Rh₂LaO₆ (P-31m), at a temperature of 300 K / r2SCAN meta-GGA / lattice component of thermal conductivity (κl): 5.9 W m⁻¹ K⁻¹ / isotopically pure κph: 5.9 W m⁻¹ K⁻¹ / lattice contribution to the thermal conductivity with 100 nm grains: 4.9 W m⁻¹ K⁻¹ / phonon thermal diffusivity Dph: 2.4 mm²/s / volumetric heat capacity at constant volume: 2.42 MJ/(m³ K) / heat-capacity-weighted anharmonic phonon linewidth as a percentage of frequency: 1.4
IrGaCa₂O₆ (C2/m) / PBEsol+U / maximum polar LO phonon wavenumber: 710 cm^-1
L1₁-ordered CuPt / r2SCAN meta-GGA / intraband plasma frequency Ωp: 7.2 eV / ⟨v_F²⟩^(1/2): 0.85 ×10⁶ m/s / electron–phonon coupling-weighted log-average phonon energy ħω_log: 15 meV / λ-weighted rms phonon frequency √⟨ω²⟩: 17 meV / λ⟨(ħω)²⟩: 45 meV² / phonon energy ħω where cumulative λ(ω) reaches λ/2: 16 meV
Zn₁₇Y₂ (R-3m) / r2SCAN meta-GGA / phonon cut-off frequency ν_max: 273 cm^-1 / average phonon frequency: 141 cm^-1 / Debye characteristic temperature from the first moment of the phonon spectrum: 270 K / maximum phonon gap width Δω_max: 0 cm^-1 / ZPE: 26.2 meV per atom / constant-volume specific heat capacity at 298 K: 0.352 J g⁻¹ K⁻¹